First-principles data

Calculations on the reaction Hf(OCH3)* + 3 F* → Hf vacancy + HfF3(OCH3)(g) at a top Hf atom (originally bonded to 6 F) on HfF4 (amorphous) (simulation cell with a 1.39 nm² cross-section parallel to the surface) with r2SCAN+rVV10 (remark: not checked against measurements; one site of one small amorphous model) yield a desorption energy of the etch product of 3.34 eV. Calculations on the reaction Ni(CO)* + 2 Cl* → NiCl2(CO)(g) at the added Ni atom (originally bonded to 4 Cl) on NiCl2(10-14) with a single extra NiCl2 formula unit (simulation cell with a 1.44 nm² cross-section parallel to the surface) with HSE06-D3(BJ)//r2SCAN+rVV10 (remark: not checked against measurements; another spin state is close in energy) yield a desorption energy of the etch product of 1.73 eV. With HSE06-D3(BJ)//r2SCAN+rVV10, we obtain for the reaction Hf(NH2)4* → Hf vacancy + Hf(NH2)4(g) at a top Hf atom (originally bonded to already come out onto the surface, 6.3 Å from its site, and has 6 F) on fluorinated (-111) surface of monoclinic HfO2 with 18.3 F atoms per nm² (surface: rebuilt, cell area: 1.31 nm²) (remark: not checked against measurements; the surface has many rebuilt forms, and lower ones may exist; the surface is metastable, as it has a lower form) a desorption energy of the etch product of 4.44 eV. Calculations on the reaction Sr(CH3)* + F* → Sr vacancy + SrF(CH3)(g) at a top Sr atom (originally bonded to 7 F) on SrF2 surface with (111) orientation (simulation cell with a 1.29 nm² cross-section parallel to the surface) with ωB97M-V//r2SCAN+rVV10 (remark: not checked against measurements) yield a desorption energy of the etch product of 6.46 eV. Calculations on the reaction Ca(hfac)* + F* → Ca vacancy + CaF(hfac)(g) at a top Ca atom (originally bonded to 7 F) on CaF2 surface with (111) orientation (simulation cell with a 1.52 nm² cross-section parallel to the surface) with ωB97M-V//r2SCAN+rVV10 (remark: not checked against measurements) yield a desorption energy of the etch product of 5.67 eV. Calculations on the reaction La(N2H4)* + 3 F* → La vacancy + LaF3(N2H4)(g) at a top La atom (originally bonded to 9 F) on LaF3 surface with (0001) orientation (simulation cell with a 1.33 nm² cross-section parallel to the surface) with ωB97M-V//r2SCAN+rVV10 (remark: not checked against measurements) yield a desorption energy of the etch product of 6.47 eV. Calculations on the reaction Zn(tfac)* + F* → Zn vacancy + ZnF(tfac)(g) (tfac = trifluoroacetylacetonate) at a top Zn atom (originally bonded to 4 F and 1 O) on fluorinated wurtzite ZnO(10-10) with 11.9 F/nm² (simulation cell with a 1.34 nm² cross-section parallel to the surface) with rev-vdW-DF2//r2SCAN+rVV10 (remark: not checked against measurements; the surface is metastable, as it has a lower form) yield a desorption energy of the etch product of 2.05 eV. With r2SCAN+rVV10, we obtain for the reaction Al(CH3)2* + F* → Al vacancy + AlF(CH3)2(g) at a top Al atom (originally bonded to 5 F) on AlF3 (amorphous) (simulation cell with a 1.39 nm² cross-section parallel to the surface) (remark: not checked against measurements; a state may be metastable; one site of one small amorphous model) a desorption energy of the etch product of 3.18 eV. Calculations on the reaction Al(Me2amd)2* + F* → Al vacancy + AlF(Me2amd)2(g) (Me2amd = N,N'-dimethylacetamidinate) at a top Al atom (originally bonded to 3 O and 3 F) on fluorinated α-Al2O3(0001) with 15.3×10¹⁴ F/cm² (simulation cell with a 1.37 nm² cross-section parallel to the surface) with r2SCAN+rVV10 (remark: not checked against measurements) yield a desorption energy of the etch product of 2.24 eV. Calculations on the reaction SnCl* + 3 F* → Sn vacancy + SnF3Cl(g) at a top Sn atom (originally bonded to 6 F) on SnF4(001) (1.65 nm² cell) with ωB97M-V//r2SCAN+rVV10 (remark: not checked against measurements) yield a desorption energy of the etch product of 4.22 eV. With RPBE//r2SCAN+rVV10, we obtain for the reaction Hf(HCOO)3* + F* → Hf vacancy + HfF(HCOO)3(g) at a top Hf atom (originally bonded to 6 F) on HfF4 surface with (100) orientation (simulation cell with a 1.52 nm² cross-section parallel to the surface) (remark: not checked against measurements) a desorption energy of the etch product of 0.94 eV. Calculations on the reaction Co(CO)2* → Co(CO)2(g) at the added Co atom (originally bonded to 3 Co) on Co(0001) with an adatom (simulation cell with a 1.31 nm² cross-section parallel to the surface) with rev-vdW-DF2//r2SCAN+rVV10 (remark: not checked against measurements) yield a desorption energy of the etch product of 3.66 eV. Calculations on the reaction Hf(OCH3)4* + 4 H* (on O) → Hf vacancy holding 4 H + Hf(OCH3)4(g) at a top Hf atom (originally bonded to 6 O) on clean m-HfO2(-111) (simulation cell with a 1.31 nm² cross-section parallel to the surface) with ωB97M-V//r2SCAN+rVV10 (remark: not checked against measurements; a state may be metastable) yield a desorption energy of the etch product of 5.13 eV. Calculations on the reaction In(tfac)3* + 3 H* (on O) → In vacancy holding 3 H + In(tfac)3(g) (tfac = trifluoroacetylacetonate) at a top In atom (originally bonded to 5 O) on (111)-oriented bixbyite In2O3 with a clean surface (simulation cell with a 1.78 nm² cross-section parallel to the surface) with RPBE//r2SCAN+rVV10 (remark: not checked against measurements; a state may be metastable; crowded by its periodic images) yield a desorption energy of the etch product of -0.78 eV. With rev-vdW-DF2//r2SCAN+rVV10, we obtain for the reaction MgI2* → Mg vacancy + MgI2(g) at a top Mg atom (originally bonded to 5 Cl) on MgCl2 surface with (10-14) orientation (simulation cell with a 1.56 nm² cross-section parallel to the surface) (remark: not checked against measurements) a desorption energy of the etch product of 2.63 eV. Calculations on the reaction Zr(C2H5)* + 3 F* → ZrF3(C2H5)(g) at the added Zr atom (originally bonded to 6 F) on β-ZrF4(100) bearing one additional ZrF4 unit (simulation cell with a 1.54 nm² cross-section parallel to the surface) with HSE06-D3(BJ)//r2SCAN+rVV10 (remark: not checked against measurements) yield a desorption energy of the etch product of 2.01 eV. Calculations on the reaction Y(C2H5)* + 2 F* → Y vacancy + YF2(C2H5)(g) at a top Y atom (originally bonded to 8 F) on YF3 surface with (010) orientation (simulation cell with a 1.66 nm² cross-section parallel to the surface) with rev-vdW-DF2//r2SCAN+rVV10 (remark: not checked against measurements) yield a desorption energy of the etch product of 5.41 eV. With RPBE//r2SCAN+rVV10, we obtain for the reaction RuCl2(CO)3* → RuCl2(CO)3(g) at the added Ru atom (originally bonded to 3 Ru) on Ru(0001) with an adatom (1.57 nm² cell) (remark: not checked against measurements; a ligand lies nearer to the terrace than to the adatom; a state may be metastable; its electronic state is in doubt) a desorption energy of the etch product of 2.22 eV. With HSE06-D3(BJ)//r2SCAN+rVV10, we obtain for the reaction Ga(OCH3)3* + 3 H* (on O) → Ga vacancy holding 3 H + Ga(OCH3)3(g) at a top Ga atom (originally bonded to 3 O) on clean β-Ga2O3(010) surface (simulation cell with a 1.37 nm² cross-section parallel to the surface) (remark: not checked against measurements; the surface is metastable, as it has a lower form) a desorption energy of the etch product of 4.94 eV. With HSE06-D3(BJ)//r2SCAN+rVV10, we obtain for the reaction Ba(acac)2* → Ba vacancy + Ba(acac)2(g) at a top Ba atom (originally bonded to 7 F) on BaF2 surface with (111) orientation (simulation cell with a 1.48 nm² cross-section parallel to the surface) (remark: not checked against measurements) a desorption energy of the etch product of 5.02 eV. Calculations on the reaction Cu(CH3CN)2* + 2 Cl* → Cu vacancy + CuCl2(CH3CN)2(g) at a top Cu atom (originally bonded to 4 Cl) on CuCl2 surface with (001) orientation (simulation cell with a 1.67 nm² cross-section parallel to the surface) with r2SCAN+rVV10 (remark: not checked against measurements; a lower magnetic state may exist; a state may be metastable) yield a desorption energy of the etch product of 2.57 eV. Calculations on the reaction Zn(acac)2* → Zn(acac)2(g) at the added Zn atom (originally bonded to 5 F) on ZnF2(110) with a single extra ZnF2 formula unit (simulation cell with a 1.65 nm² cross-section parallel to the surface) with r2SCAN+rVV10 (remark: not checked against measurements) yield a desorption energy of the etch product of 2.90 eV. With rev-vdW-DF2//r2SCAN+rVV10, we obtain for the reaction MgCl2(TMEDA)* + 2 H* (on O) → Mg vacancy holding 2 H + MgCl2(TMEDA)(g) (TMEDA = tetramethylethylenediamine) at a top Mg atom (originally bonded to 5 O) on bare MgO(100) (1.41 nm² cell) (remark: not checked against measurements; a state may be metastable) a desorption energy of the etch product of 1.69 eV. With r2SCAN+rVV10, we obtain for the reaction La(THF)* + 3 Cl* → La vacancy + LaCl3(THF)(g) at a top La atom (originally bonded to 8 Cl) on LaCl3 surface with (10-10) orientation (simulation cell with a 1.96 nm² cross-section parallel to the surface) (remark: not checked against measurements) a desorption energy of the etch product of 4.83 eV. With RPBE//r2SCAN+rVV10, we obtain for the reaction Pd* + 2 Cl* → Pd vacancy + PdCl2(g) at a top Pd atom (originally bonded to 4 Cl) on (110) face of alpha-PdCl2 (simulation cell with a 1.55 nm² cross-section parallel to the surface) (remark: not checked against measurements; another spin state is close in energy) a desorption energy of the etch product of 2.37 eV. Calculations on the reaction HfCl3* + F* → Hf vacancy + HfFCl3(g) at a top Hf atom (originally bonded to 6 F) on HfOF2 (amorphous) (simulation cell with a 1.39 nm² cross-section parallel to the surface) with r2SCAN+rVV10 (remark: not checked against measurements; one site of one small amorphous model) yield a desorption energy of the etch product of 2.82 eV. Calculations on the reaction Cu(acac)* + H* (on O) → Cu vacancy holding 1 H + Cu(acac)(g) at a top Cu atom (originally bonded to 1 O) on clean Cu2O(111) slab (simulation cell with a 1.24 nm² cross-section parallel to the surface) with rev-vdW-DF2//r2SCAN+rVV10 (remark: not checked against measurements; its electronic state is in doubt) yield a desorption energy of the etch product of 2.52 eV. Calculations on the reaction Zn(en)* + 2 Cl* → Zn vacancy + ZnCl2(en)(g) (en = ethylenediamine) at a top Zn atom (originally bonded to 4 Cl) on δ-ZnCl2 (100) slab (simulation cell with a 1.82 nm² cross-section parallel to the surface) with rev-vdW-DF2//r2SCAN+rVV10 (remark: not checked against measurements) yield a desorption energy of the etch product of 1.92 eV. With RPBE//r2SCAN+rVV10, we obtain for the reaction Al(NMe2)2* + F* → Al vacancy + AlF(NMe2)2(g) at a top Al atom (originally bonded to 4 F and 2 O) on AlOF (amorphous) (surface: rebuilt, cell area: 1.39 nm²) (remark: not checked against measurements; one site of one small amorphous model) a desorption energy of the etch product of 2.46 eV. Calculations on the reaction Ni(CH3)2* → Ni vacancy + Ni(CH3)2(g) at a top Ni atom (originally bonded to 5 F) on NiF2 surface with (110) orientation (simulation cell with a 1.20 nm² cross-section parallel to the surface) with r2SCAN+rVV10 (remark: not checked against measurements; another spin state is close in energy; includes a rearrangement of the surface) yield a desorption energy of the etch product of 3.55 eV. With rev-vdW-DF2//r2SCAN+rVV10, we obtain for the reaction Sc(PMe3)2* + 3 F* → Sc vacancy + ScF3(PMe3)2(g) at a top Sc atom (originally bonded to 5 F) on fivefold site of ScF3(100) (simulation cell with a 1.62 nm² cross-section parallel to the surface) (remark: not checked against measurements; a state may be metastable; includes a rearrangement of the surface; the vacancy's form may be peculiar to r2SCAN+rVV10) a desorption energy of the etch product of 3.56 eV.